## monoclinic zirconium dioxide, (Cl_O–Ga_Zr) defect complex, charge -1, spin 1/2, on the O site with 3 Zr at a mean 2.09 Å, about C1 symmetry, nucleus: Zr with 7 O at 2.05 to 2.30 Å, 5.64 Å from the atom with the most spin
DD-PBE0 on HSE06 geometries results
remark: not checked against measurements; this charge is never the stable one
quadrupolar coupling constant of ⁹¹Zr: -26.0 MHz

## HfZrO4 (HZO) [Pc], (N_O–W_Hf) defect complex, polar orthorhombic phase, Hf and Zr in alternate (001) planes, charge -1, spin 1, on the O site with 2 Hf and 2 Zr at a mean 2.19 Å, about C1 symmetry, nucleus: Zr with 6 O at 2.07 to 2.27 Å and 1 N at 2.09 Å, 3.4 Å from the atom with the most spin
r2SCAN on HSE06 geometries results
remark: not checked against measurements
quadrupolar coupling constant of ⁹¹Zr: 28.2 MHz

## zircon (ZrSiO4), (F_O–La_Zr) defect complex, charge +1, spin 1/2, about C1 symmetry, nucleus: Zr with 8 O at 2.05 to 2.31 Å, 2.11 Å from the atom with the most spin
r2SCAN on HSE06 geometries results
remark: the defect's images may have set the spin's place
quadrupolar coupling constant of ⁹¹Zr: -26.5 MHz
Voronoi atomic spin population ρ: -0.012 electrons